- amorphous Ga-Zn oxide (Ga:Zn = 2:1), O atom (neighbours Ga at 1.85 Å (which has 4 O), Ga at 1.88 Å (5 O), Ga at 1.93 Å (4 O); 2.61 Å from the defect) at an O vacancy (charge 0; the missing O was bonded to 2 Ga and 1 Zn; nearest metals Ga at 1.4 Å, Zn at 1.7 Å, Ga at 1.8 Å, Zn at 3.3 Å and Ga at 3.5 Å), 1 eV broadening, energy scale calibrated to ZnO's measured peak: r²SCAN with half a core hole (remark: such values missed their lab check; a learned potential made the glass) O K-edge absorption onset at a cross section of 0.25 Mb 532.29 eV, E_centroid (O K-edge XAS, 528–548 eV) 539.37 eV, 1st peak energy in O K-XANES (of 4 peaks) 535.4 eV, O K-edge photoabsorption peak location (no. 2 of 4) 537.2 eV, hν at O K-edge XAS peak 3 of 4 539.8 eV, O K-edge NEXAFS peak position (4th of 4) 541.5 eV
- m-HfO₂(001) on a-SiO₂, Hf atom (bonded to 6 O at 1.95 to 2.32 Å; 3.4 Å from the defect's centre; 1.4 Å into the monoclinic HfO2 from the interface) at an O vacancy with added 2 H (charge +4; 0.1 Å into the amorphous SiO2 from the interface) in a stack: HSE06 ΔSCF (remark: atoms' shifts narrowly missed their lab check; one small model of the interface; the passivant doesn't stay bonded at the defect; the frozen core made Hf's shifts 21% too large in test molecules) Hf 4f BE shift vs. the same atom without the defect 1.17 eV
- an adatom of Al on free-standing monolayer GaTe: r²SCAN+rVV10 charge state with the lowest formation energy at midgap EF 1 e
- hydroxylated α-cristobalite SiO₂(101) (single silanols, 4.9 OH/nm²), band of the Hf-O stretch of O bonded to Hf and Zn (mixed with the Zn-O stretch of O bonded to Hf and Zn; Si-O stretch of OH bonded to Si; one mode per cell) at the reacting site after the step Zn-O-H* + HfCl4 → Zn-O-HfCl3* + HCl (earlier: ZnMe2 binds at O-H and loses Me as CH4, then H2O replaces the grafted group's Me with OH, releasing CH4), 1.6 nm² supercell: r²SCAN+rVV10 (remark: not checked against measurements; the product may have lower forms) IIR per cell (E ⊥ surface) 28 km/mol
- amorphous In-Ga oxide (In:Ga = 1:2), H atom (neighbours Ga at 1.57 Å (which has 4 O); nearest O at 2.60 and 2.63 Å) at an O vacancy holding two H (charge +2; as one H on metal and a hydroxyl; the missing O was bonded to 3 Ga; nearest metals Ga at 1.8 Å, Ga at 2.3 Å, Ga at 2.7 Å, Ga at 3.0 Å and Ga at 3.0 Å): HSE06 on r²SCAN geometries (remark: such values missed their lab check, which had only other elements; a learned potential made the glass) ²H quadrupolar coupling constant (C_Q) 0.074 MHz, EFG asymmetry parameter η 0.09
- Al/Ta co-substituted Pca2₁ HfO₂ (Al on 6.25% of cation sites, Ta on 6.25% of cation sites), biaxially strained (-2%) (001) film, single Hf₂₈Al₂Ta₂O₆₄ SQS, coherent polarization reversal by exchange of the polar and nonpolar spacer layers: HSE06 on r²SCAN+rVV10 geometries calculated band gap (at the transition state) 5.43 eV
- inward diffusion of O at the Al-terminated RuAl(100) surface, the most weakly bound atom of an adsorbed layer of 9.8 O atoms/nm² (7 per cell), with the others left on the surface, from its most stable site on the surface to that up to 2.15 Å deep: rev-vdW-DF2 (remark: not checked against measurements; the layer reconstructs the surface, and other reconstructions may be lower; a whole plane shifted sideways, so it may depend on the slab's size; rough, as the saddle is mainly a motion of other atoms; the saddle leads to a state with another adatom moved) ΔE_ZPE (transition state minus initial state) -0.02 eV, pre-exponential factor at 300 °C 6.6e+12 s⁻¹
- clean (001)-oriented monoclinic HfO₂ surface, surface O atom (bonded to 2 Hf, and to Si of the adsorbate; level with the adsorbate-free surface's top heavy atom) beside intact adsorbed SiH4, θ = 0.95 nm⁻²: PBEsol ΔSCF on r²SCAN+rVV10 geometries (remark: its lab check passed, but had no case like this; the surface is metastable, as it has a lower form; at best metastable, as a reacted form is lower; a bond of the surface opens) BE(O 1s) relative to E_vac of the surface prior to adsorption (single-line experimental calibration) 536.90 eV, EB(O 1s) − EB(substrate O 1s) 0.71 eV